compound	space group	system	theory	lattice thermal conductivity along c at 300 K by the Boltzmann equation in r2SCAN+U [W/(m K)]
sodium cuprate(III) (NaCuO2)	No. 63	temperature: 300	r²SCAN+U	4.12
CsCuO	No. 139	temperature: 300	r²SCAN+U	1.32